Calculated properties

When In₄N₂AsSb (space group Pmm2, orthorhombic) is calculated with r²SCAN, the electronic density of states near the Fermi level (within about 0.2 eV) is 0.146 states/eV per atom.
When barium lanthanum manganese sulfide (BaLaMn₂S₅) (space group P4/mmm, tetragonal) (under 4 GPa) is calculated with PBEsol+DMFT, the largest paramagnetic-state d-shell local moment at long times is 3.640 μ_B and the highest instantaneous on-site magnetic moment of the d electrons is 3.796 μ_B.
When HgCu₂SiSeS₂Te (space group Cm, monoclinic) (uniaxial [001] strain of +1%) is calculated with HSE, the electron effective mass is 0.17 m_e.
We ran GGA-PBEsol on the Ce-Co-Zn compound Ce₃Co₂Zn₂ (space group C2/m, monoclinic) and found that its electronic density of states near the Fermi level (within about 0.2 eV) is 1.764 states/eV per atom.
When Ti3Mo4 (space group I4/mmm) (+1.6% biaxial strain in the (001) plane) is calculated with HSE, the calculated E_gap is 0.00 eV.
When Ta2Ir (space group I4/mmm) is calculated with RPA@r2SCAN, the ΔE_f is -0.39 eV atom⁻¹.
When the Mn-Ni compound MnNi₅ (space group P6̄2m, hexagonal) ((0001)-plane biaxial strain: -2.25%) is calculated with MACE-MPA-0 (machine-learned potential), the strain energy is 14.00 meV atom⁻¹ and the average in-plane normal stress (+ tensile, − compressive) is -9.508 GPa.
We ran OFR2 on AlB₂N₂P (space group P3m1, trigonal) and found that its threshold energy for strong absorption (10 per micrometer) is 3.506 eV, its R at 589 nm is 21.77 %, its n at 589 nm is 2.749, its absorption index k at 589 nm is 0.012, its n at 193 nm is 3.294 and its absorption index k at 193 nm is 1.319.
We ran GGA-PBEsol on magnesium cadmium mercury telluride (MgCdHgTe₃) (space group C222₁, orthorhombic) and found that its electron effective mass is 0.06 m_e.
When Ba2SnOS3 (space group Immm) is calculated with AM05, the electron effective mass is 0.27 m_e.
When Rb3KNa2Li2Te4 (space group Fmm2) is calculated with B3LYP, the calculated direct gap E_g,dir is 3.397 eV.
We ran GW (G0W0@HSE06) on the Cr-Al compound CrAl (space group Fd3̄m, cubic) (+3% biaxial (110) strain at constant perpendicular cell length) and found that its calculated E_gap is 0.70 eV.
We ran HSE on YAu3Si2 (space group P6/mmm) and found that its ΔE_f is -0.25 eV atom⁻¹.
We ran GLLB-SC on anti-K2NiF4-type Ca₄As₂O and found that its electron effective mass is 0.33 m_e.
We ran HSE on the Fe-Co-Rh compound FeCo₂Rh (space group I4̄m2, tetragonal) and found that its magnetic moment per atom is 2.01 μB per atom.
When S₂As₂O₉ (space group P2₁/c, monoclinic) is calculated with r2SCAN+D3(BJ)+SOC, the calculated E_gap is 4.87 eV.